1. SrMo2O4(AsO4)2 (space group P21/c): r2SCAN 1D u_rms(Sr) at 298 K 0.130 Å, 1D u_rms(Mo) at 298 K 0.082 Å, 1D u_rms(As) at 298 K 0.080 Å, 1D u_rms(O) at 298 K 0.107 Å
2. YRu2P2 (space group I4/mmm, tetragonal): r2SCAN 1D u_rms(Y) at 298 K 0.074 Å, 1D u_rms(Ru) at 298 K 0.058 Å, 1D u_rms(P) at 298 K 0.063 Å
3. BaBAsO5 (space group P3121, trigonal): r2SCAN 1D u_rms(Ba) at 298 K 0.090 Å, 1D u_rms(B) at 298 K 0.081 Å, 1D u_rms(As) at 298 K 0.080 Å, 1D u_rms(O) at 298 K 0.113 Å
4. TaRu3 (space group Pm-3m, cubic): r2SCAN 1D u_rms(Ta) at 298 K 0.066 Å, 1D u_rms(Ru) at 298 K 0.060 Å